{"formula": "CoNiSr2O6", "sg": "I4/mmm", "xc": "r²SCAN+U", "theoretical electronic band gap [eV]": 0.00}
{"formula": "U4Li3KS12", "sg": "Im-3", "xc": "r²SCAN shifted to the HSE06 gap", "n∞": 2.65, "electronic part of the relative permittivity (εel)": 7.05, "real part of the complex refractive index at 589 nm": 3.05, "energy at which direct absorption first reaches 1 per micrometre [eV]": 2.54, "theoretical absorption onset relative to the band gap [eV]": 0.32, "energy at which direct absorption first reaches 10 per micrometre [eV]": 2.59}
{"formula": "OsSr2CsO5", "sg": "Immm", "xc": "r2SCAN", "theoretical electronic band gap [eV]": 1.31}
{"formula": "ULa3Rb3Se8", "sg": "R-3m", "xc": "r²SCAN+rVV10 shifted to the HSE06 gap", "n∞": 2.09, "electronic part of the relative permittivity (εel)": 4.35, "real part of the complex refractive index at 589 nm": 2.17, "birefringence Δn at long wavelengths": 0.143, "birefringence at a wavelength of 589 nm": 0.174, "energy at which direct absorption first reaches 1 per micrometre [eV]": 2.77}
{"formula": "Ga3Zn2Mg3", "sg": "Cmcm", "xc": "r2SCAN", "imaginary part of the interband dielectric function at 0.5 eV": 96, "imaginary part of the interband dielectric function at 0.75 eV": 64, "imaginary part of the interband dielectric function at 1 eV": 48, "imaginary part of the interband dielectric function at 1.25 eV": 48, "imaginary part of the interband dielectric function at 1.5 eV": 41, "imaginary part of the interband dielectric function at 2 eV": 29}
{"formula": "NiNb2B3", "sg": "Fmmm", "xc": "r2SCAN", "N_4d(EF) of Nb in states/(eV·Nb atom)": 0.30, "N_3d(EF) of Ni in states/(eV·Ni atom)": 0.26, "N_2p(EF) of B in states/(eV·B atom)": 0.057}
{"formula": "AgLaCaS3", "sg": "Cmcm", "xc": "r²SCAN shifted to the HSE06 gap", "n∞": 2.44, "electronic part of the relative permittivity (εel)": 5.96, "real part of the complex refractive index at 589 nm": 2.60, "birefringence Δn at long wavelengths": 0.061, "birefringence at a wavelength of 589 nm": 0.065, "Vd": 11}
{"formula": "CsHPO3F", "sg": "P-1", "xc": "r2SCAN", "C11 [GPa]": 23.8, "C12 [GPa]": 17.9, "C13 [GPa]": 9.2, "C22 [GPa]": 34.7, "C23 [GPa]": 13.9, "C33 [GPa]": 25.3}